When Sb₄Se₃Te₃ (#166) is calculated with r2SCANh, the theoretical band gap is 0.31 eV. When Sb2Se1.5Te1.5 (alloy) is measured, the optical gap is 0.09 eV (optical properties).

We ran GFN1-xTB (tight binding) on Ge7Si6C3 (R3m) (at 12 GPa) and found that its theoretical band gap is 0.00 eV.